DFT results

We ran r2SCAN on NbTiCP (space group P-6m2) and found that its magnitude of e²qQ/h at the Nb site is 9.80 MHz, its highest Nb NQR frequency is 1.63 MHz, its principal EFG component Vzz at the C site is 0.27 ×10²¹ V/m² and its EFG asymmetry parameter η at the C site is 0.00.
We ran r2SCAN on TiVZn6 (space group P-6m2) and found that its magnitude of e²qQ/h at the V site is 0.600 MHz and its highest V NQR frequency is 0.129 MHz.
We ran r2SCAN on TlGeRuO6 (space group P312) and found that its magnitude of e²qQ/h at the O site is 5.27 MHz and its highest O NQR frequency is 1.57 MHz.
When EuBaH2Br2 (space group P4mm) is calculated with r2SCAN, the magnitude of e²qQ/h at the Eu site is 102 MHz, the highest Eu NQR frequency is 30.5 MHz, the principal EFG component Vzz at the H site is 0.023 ×10²¹ V/m², the EFG asymmetry parameter η at the H site is 0.59, the magnitude of e²qQ/h at the H site is 0.0016 MHz and the highest H NQR frequency is 0.0014 MHz.
When CrCsH4 (space group C2/m) is calculated with r2SCAN, the magnitude of e²qQ/h at the Cr site is 8.68 MHz and the highest Cr NQR frequency is 4.95 MHz.
When C14H18Br4GeN2 (space group Cmce) is calculated with r2SCAN+rVV10, the magnitude of e²qQ/h at the Ge site is 5.45 MHz, the highest Ge NQR frequency is 0.879 MHz, the principal EFG component Vzz at the Br site is 45.8 ×10²¹ V/m², the EFG asymmetry parameter η at the Br site is 0.07, the magnitude of e²qQ/h at the Br site is 342 MHz and the highest Br NQR frequency is 171 MHz.
When AgYOS (space group Pcca) is calculated with r2SCAN, the magnitude of e²qQ/h at the O site is 0.568 MHz, the highest O NQR frequency is 0.154 MHz, the principal EFG component Vzz at the S site is 6.60 ×10²¹ V/m², the EFG asymmetry parameter η at the S site is 0.76, the magnitude of e²qQ/h at the S site is 11.1 MHz and the highest S NQR frequency is 6.05 MHz.
We ran r2SCAN on Co9Ti2Sc (space group R-3m) and found that its magnitude of e²qQ/h at the Ti site is 10.4 MHz and its highest Ti NQR frequency is 2.22 MHz.
We ran r2SCAN on AlVHf2 (space group P4/mmm) and found that its magnitude of e²qQ/h at the V site is 4.05 MHz, its highest V NQR frequency is 0.868 MHz, its principal EFG component Vzz at the Al site is -0.83 ×10²¹ V/m², its EFG asymmetry parameter η at the Al site is 0.00, its magnitude of e²qQ/h at the Al site is 2.95 MHz and its highest Al NQR frequency is 0.886 MHz.
When ZrCuBa2Se5 (space group Cmc21) is calculated with r2SCAN+rVV10, the magnitude of e²qQ/h at the Zr site is 25.4 MHz and the highest Zr NQR frequency is 7.46 MHz.
We ran r2SCAN on AlAu3Mg2 (space group Cmmm) and found that its magnitude of e²qQ/h at the Al site is 2.41 MHz and its highest Al NQR frequency is 0.718 MHz.
When ZrCsBS4 (space group P21/m) is calculated with r2SCAN, the magnitude of e²qQ/h at the Zr site is 39.2 MHz, the highest Zr NQR frequency is 11.0 MHz, the principal EFG component Vzz at the B site is -0.38 ×10²¹ V/m², the EFG asymmetry parameter η at the B site is 0.18, the magnitude of e²qQ/h at the B site is 0.373 MHz and the highest B NQR frequency is 0.188 MHz.